When the (210) face of orthorhombic NbCuSi (Pnma) is calculated with r²SCAN, the work function φ is 4.66 eV. When the (10-11) surface of AlB2-type MnB2 (P6/mmm) is calculated with r²SCAN, the work function φ is 4.80 eV. Measurements on MnB2 (P6/mmm) find a work function of 4.14 eV (thermionic constant term, thermionic emission). When the (10-2) surface of Sc6Ni2N (P21/c) (no spin) is calculated with r²SCAN, the work function φ is 3.50 eV. We ran r²SCAN on the (310) face of tetragonal Fe8Ni (I4/mmm) and found that its work function φ is 4.03 eV. We ran r²SCAN on the (021) face of orthorhombic Zr3O (Cmmm) and found that its work function φ is 3.65 eV. When the (111) face of monoclinic Mg2Pt2Ga (C2/c) is calculated with r²SCAN, the work function φ is 3.63 eV. When the (100) face of cubic CaNdB12 (Fm-3m) is calculated with r²SCAN, the work function φ is 4.05 eV. We ran r²SCAN+rVV10 on the (001) face of orthorhombic Mg5In3 (Fmmm) and found that its work function φ is 3.73 eV. We ran r²SCAN on the (103) face of tetragonal YCu2Si2 (I4/mmm) and found that its work function φ is 4.18 eV. When the (001) surface of Zr2Sb (I4/mmm) is calculated with r²SCAN, the work function φ is 3.26 eV. When the (10-10) face of hexagonal Hf6RePb2 (P-62m) is calculated with r²SCAN+rVV10, the work function φ is 4.18 eV. We ran r²SCAN on the (210) face of cubic V3Te (Pm-3n) and found that its work function φ is 3.97 eV. We ran r²SCAN on the (100) face of orthorhombic Mn5Co6As (Cmmm) and found that its work function φ is 4.37 eV. We ran r²SCAN on the (210) face of cubic AgCd (Pm-3m) and found that its work function φ is 4.08 eV. We ran r²SCAN on the (112) face of monoclinic Nb2NiSi2 (C2/m) (treated as non-magnetic) and found that its work function φ is 4.74 eV. We ran r²SCAN on the (211) face of tetragonal Ti2GeH (I4/mcm) and found that its work function φ is 4.11 eV. When the (010) face of monoclinic Fe8Co2Si (C2/m) is calculated with r²SCAN, the work function φ is 4.83 eV. We ran r²SCAN on the (201) face of monoclinic Ta2V2C3 (C2/m) and found that its work function φ is 3.77 eV. We ran r²SCAN on the (001) face of orthorhombic Hf2Ni3As3 (Pnma) (treated as non-magnetic) and found that its work function φ is 4.42 eV. When the (10-12) face of α-Hf is calculated with r²SCAN, the work function φ is 3.64 eV. Experimentally, Hf (P63/mmc) has a work function of 3.9 eV (commercially pure, 0.2-3% Zr). When the (111) surface of Zr3In (P4/mmm) is calculated with r²SCAN+rVV10, the work function φ is 3.99 eV. When the (201) surface of Y4Ni2GaGe4 (C2/m) (no spin) is calculated with r²SCAN, the work function φ is 2.93 eV. When the (112) face of tetragonal MgPd5Te (P4/mmm) is calculated with r²SCAN, the work function φ is 4.65 eV. We ran r²SCAN on the (11-20) face of hexagonal ZrTi2 (P6/mmm) and found that its work function φ is 4.12 eV.